With DFT-HSE06, we obtain for O_i in amorphous InGaZnO4 with a low mass density of 4.75 g/cm³ (at a site where it rests at charge 0 as a peroxide ion, with O bonded to Zn at 1.96 Å, Ga at 2.13 Å, and O bonded to Zn at 2.02 Å, In at 2.16 Å) (remark: a learned potential made the glass; not checked against measurements, and a related check on crystals missed; a single hole may be bound too weakly; one site in one model) an effective electron correlation energy (U) of 0.23 eV.